* Hf₄N₅Ti(100) slab (I4/m, tetragonal), 10.6 Å slab: GGA-PBEsol work function 2.48 eV
* Hf2SeS3 (Pm): PET-OMat-S+D3(BJ) (machine-learned potential) G_VRH 23.61 GPa, E_VRH 58.88 GPa, HfS₂–HfSe₂ mixing energy (R3̄m endmembers as reference) 2.042 meV per atom, ν (Hill average) 0.247
* Cs2CaCl2I2 (I4/mmm), (100) surface, 5.4 Å film: PET-OMat-S (machine-learned potential) surface energy 0.14 J m⁻²
* In2AlSb3 (P1), Se substituting for Sb (next to 3 Al, 1 In and 2 Sb), 1 in 18: WC near-Fermi-level density of states (DOS, window half-width ≈ 0.4 eV) 0.385 states/eV per atom
* Ti6Ni7Al16 (Fm-3m), neutral Ni vacancy (site 2 of 2), 29-atom cell, from the pure elements: r²SCAN formation enthalpy 2.66 eV
* Sr2CuF8 (C2/m): GGA-PBEsol average distance d_avg from Sr to the 6 nearest atoms 2.469 Å
* MoAl (Fd-3m), (001) surface, 6.2 Å film: r²SCAN+SOC (remark: doubtful: it includes the strain energy of another functional's geometry) surface energy 2.40 J m⁻²
* BBr₃Cl₂Sc₄ (C2/m, monoclinic): r²SCAN+SOC near-Fermi-level density of states (DOS, window half-width ≈ 0.2 eV) 0.419 states/eV per atom
* FeTi₂(110) slab (I4/mmm, tetragonal), 8.3 Å slab: DFT-LDA (remark: doubtful: it includes the strain energy of another functional's geometry) surface energy 2.21 J m⁻²
* AuCu₄Sn (F4̄3m, cubic), Si substituting for Sn (Si_Sn), 1 out of 4: HSE substitution energy 0.62 eV
* LiRaAgAs2 (I-4m2), (100) surface, 6.9 Å film: PET-MAD-S 1.6 (machine-learned potential) surface energy 0.71 J m⁻²
* C₃V₄(112̄0) slab (R3̄m, rhombohedral), 5.8 Å slab: GGA-PBEsol work function 3.96 eV
* AuCoIn₃(112̄0) slab (P3m1, trigonal), 6.7 Å slab: HSE near-Fermi-level density of states (DOS, window half-width ≈ 0.2 eV) 0.419 states/eV per atom
* CmCl₃ (P6₃/m, hexagonal): HSE calculated bandgap energy 5.43 eV
* Ba₄BrCd₄Cl₃P₄ (R3m, rhombohedral): HSE06+D3(BJ) (remark: doubtful: it includes the strain energy of another functional's geometry) BaCdPCl–BaCdPBr mixing energy (R3m endmembers as reference) 1.463 meV per atom
* 2H-molybdenum disulphide (P6₃/mmc, hexagonal), Ga substituting for Mo (Ga_Mo), 1 out of 8: HSE (remark: doubtful: it includes the strain energy of another functional's geometry) substitution energy 5.46 eV
* AsCNbTi (P6̄m2, hexagonal), Si substituting for As (Si_As) (next to 6 Ti), 1 out of 8: r²SCAN-L near-Fermi-level density of states (DOS, window half-width ≈ 0.4 eV) 0.390 states/eV per atom
* AlBa₄Zn₃ (Pmm2, orthorhombic): GGA-PBEsol formation enthalpy -0.15 eV/atom
* Ba4La3YTe8 (R-3m): GGA-PBEsol near-Fermi-level density of states (DOS, window half-width ≈ 0.4 eV) 0.511 states/eV per atom
* 1T-titanium diselenide, As substituting for Ti (As_Ti), 1 out of 9: r²SCAN+rVV10 substitution energy 4.03 eV
* BiS₄ScTl₂ (P2/m, monoclinic): r²SCAN a-axis length 6.911 Å, unit-cell parameter b 3.947 Å, c-axis length 7.769 Å
* BaCu₂P₄ (Fddd, orthorhombic), As substituting for P (As_P), 1 out of 24: HSE substitution energy 0.23 eV
* Ca2HfZrSb4 (P2/m): WC near-Fermi-level density of states (DOS, window half-width ≈ 0.4 eV) 0.272 states/eV per atom
* C₇Nb₂STa₈ (C2/m, monoclinic), middle pair: HISS (remark: doubtful: it includes the strain energy of another functional's geometry) pairwise interaction energy ΔE_int (positive = repulsive) 0.125 eV